| Formula | Space group | System | Theory | Remark | Result |
|---|---|---|---|---|---|
| α-cristobalite SiO2(101) with 4.9 single silanols per nm² | - | surface O atom (bonded to H and Si, and to Hf of the adsorbate; donating an H bond to Br; 0.3 Å below the adsorbate-free surface's top heavy atom) beside intact adsorbed HfBr4, coverage 0.61 per nm² | HSE06 ΔSCF on r2SCAN+rVV10 geometries | its lab check passed, but had no case like this | E_B(O 1s) (adsorbate-free surface E_vac = 0, calibrated to one experimental line) 539.00 eV; O 1s relative binding energy (substrate line set to zero) 1.05 eV |
| low-density a-InGaZnO4 (ρ = 4.75 g/cm³) | - | O atom (bonded to 1 In, 1 Ga and 1 Zn at 1.82 to 2.07 Å) (the higher in coupling of 2 such), defect-free quenched configuration #6 | r2SCAN | such values missed their lab check; a learned potential made the glass | C_Q(¹⁷O) 5.48 MHz; asymmetry η_Q of the quadrupole coupling tensor 0.02 |
| ZB InP | - | v_In–v_P, spin-1/2 defect with charge -1 in a roughly C_3v configuration | r2SCAN on HSE06 geometries | this charge is never the stable one | integrated spin density summed over all In sites 0.67 electrons; integrated spin density summed over all P sites 0.33 electrons |
| bare Si(100), with buckled dimers (p(2×2)) | - | N atom (in C9H24HfN3; bonded to 2 C and Hf; one of 2 alike) of the adsorbed product of the step Hf(NEtMe)4 → Hf(NEtMe)3* + NEtMe*, coverage 0.85 per nm² | HSE06 ΔSCF on r2SCAN+rVV10 geometries | its lab check passed, but had no case like this; the product may have lower forms | E_B(N 1s) (adsorbate-free surface E_vac = 0, calibrated to one experimental line) 403.47 eV |
| clean iridium (111) surface | - | inhibitor layer of aniline (bound by aniline → aniline*), 1.59 nm² supercell, coverage of 0.6 molecules/nm² | transition-state theory on r2SCAN+rVV10 | this method missed its lab check on layers' densities and losses | log10 of the rate constant for non-dissociative desorption in s⁻¹ at 150 °C -14.7; log10 of the rate constant for non-dissociative desorption in s⁻¹ at 250 °C -7.9; log10 of the rate constant for non-dissociative desorption in s⁻¹ at 350 °C -3.4; log10 of the rate constant for non-dissociative desorption in s⁻¹ at 450 °C -0.1 |
| TiSi2 | Cmcm | randomly placed Si vacancies, c = 3.0/100 per lattice site, or 5% relative to Si sites only | PBEsol | - | density of states at the Fermi level 0.33 states/(eV atom) |
| Rh | Fm-3m | free-standing 1.1 nm thick (111) film, 5 layers of atoms, upper face decorated with ordered hydrogen adatoms (8 nm⁻²), J ∥ [10-1], T = 300 K | PBEsol on rescaled r2SCAN geometries | not checked against measurements; functionals differ widely on its moments | G_ball/W (ΔE_F = -0.2 eV) 24.4 G₀/nm; G_ball/W (ΔE_F = -0.1 eV) 24.5 G₀/nm; G_ball/W (ΔE_F = +0.1 eV) 23.1 G₀/nm; G_ball/W (ΔE_F = +0.2 eV) 23.1 G₀/nm |
| Pbcn HfO2 (100) slab in vacuum (6 cation layers) | - | indices for (a, b, c) = (4.9, 5.7, 5.2) Å, substitutional NH on O sites, 1 per 30 Å² on each side | r2SCAN+rVV10 | not checked against measurements | avg. bond length (cation layer no. 1 from the surface, top/bottom avg.) 2.056 Å; avg. bond length (cation layer no. 2 from the surface, top/bottom avg.) 2.117 Å; avg. bond length (cation layer no. 3 from the surface, top/bottom avg.) 2.083 Å |
| COOH(ads) on Ru(10-11) | - | - | rev-vdW-DF2 | - | sum of net atomic Bader charges over the adsorbate -0.62 e; Δφ on adsorption at 0.93 nm² per adsorbate 0.03 eV; highest harmonic vibrational frequency of the adsorbate 3563 1/cm |
| ZnO (wurtzite) | - | (0001)-oriented film, +3% biaxial strain | r2SCAN | not checked against measurements | static dielectric constant perpendicular to c at fixed strain 9.49; static dielectric constant along c at fixed strain 10.49 |
| freestanding (111)-oriented ZrO2 thin film 5 cation layers thick, cut from the ferroelectric orthorhombic Pca2_1 phase | - | bulk polarization along c, N in place of O on the positive termination and H⁺ bound to the negative one, 1 of each per 46 Å² cell | r2SCAN+rVV10 | the same calculation in HSE06 missed its lab check; sensitive to the arrangement of H; the k-mesh can miss a band edge | ionization energy from the bulk VBM at the positive polar surface 6.85 eV; ionisation potential from the bulk valence band maximum at the negatively polarised face 6.43 eV |
| SiCl(CH3)3(ads) on Mo(110) | - | - | RPBE//rev-vdW-DF2 | the same calculation in rev-vdW-DF2 missed its lab check | adsorption energy, with more negative values meaning stronger binding 0.20 eV; E_f (vs. CH4(g), SiH4(g), HCl(g), H2(g)) 0.28 eV |
| B-substituted Si3Ge (P-4m2, 4.17% of the Si sublattice, dopant concentration 1.5×10²¹ cm⁻³) | - | ordered alloy, periodic array of neutral dopants, site beside 4 Si, at the undoped r2SCAN lattice, site symmetry -42m, no spin-orbit coupling | HSE06 on r2SCAN geometries | not checked against measurements | theoretical undoped host band gap 0.905 eV |
| CsCl-type RuAl bicrystal with Cu-for-Al substitution at its Σ5 (310)[001] symmetric tilt boundary | - | solute concentration per unit boundary area: 3.55 nm⁻² | PBEsol + Landauer transport | the same calculation in r2SCAN missed its lab check on pure metals' clean boundaries; may not be converged | Δγ_GB (specific resistance change from the clean GB) 0.17 fΩ m²; area-specific resistance 2.42 fΩ m²; average reflection probability R 76.0 %; Landauer G/A 0.3145 ×10¹⁵ S/m² |
| aqueous equilibrium [Ba(H2O)9]²⁺ + C2H4O7P2⁴⁻ ⇌ [Ba(C2H4O7P2)(H2O)4]²⁻ + 5 H2O | - | ligand, in any protonation state: 1-hydroxyethane-1,1-diphosphonate | r2SCAN-D4/SMD//B3LYP-D4 with 12 explicit outer waters | the same calculation in ωB97M-V/SMD missed its lab check; the method's mean absolute error on like measurements is 1.9 log units | decadic logarithm of the complexation constant at 25 °C 2.9 |
| gas-phase reaction [InMe2Br]2 → 2 InMe2Br | - | - | r2SCAN-D4//PBE0-D3(BJ) | - | ΔH_diss(298 K) 125.9 kJ/mol |
| freestanding (111)-oriented Hf0.5Zr0.5O2 thin film 5 cation layers thick, cut from the ferroelectric orthorhombic Pca2_1 phase | - | c as the polar axis, Hf and Zr alternating plane by plane, 4 O removed from each face of the 45 Å² slab cell with 2 F added for each one | one-shot HSE06 on r2SCAN+rVV10 orbitals and geometries | this method missed its lab check; the k-mesh can miss a band edge | ionization energy from the bulk VBM at the positive polar surface 9.41 eV; ionisation potential from the bulk valence band maximum at the negatively polarised face 10.10 eV |
| an isolated pair of neutral Ni and Ge atoms | - | lowest electronic state found, spin-unrestricted | scalar-relativistic MP2 | less sure, as one determinant describes the pair poorly; unlike r2SCAN's | difference between the numbers of majority- and minority-spin electrons at 2 Å 2 |
| am-Al2O3 with 7.2 F per nm² of surface | - | reaction Al(CH3)* + 2 F* → Al vacancy + AlF2(CH3)(g) at a top Al atom (originally bonded to 2 O and 2 F), cell area 1.11 nm² | ωB97M-V//r2SCAN+rVV10 | not checked against measurements; one patch of a glass that a learned potential made; the surface is metastable, as it has a lower form | etch product desorption energy 3.03 eV |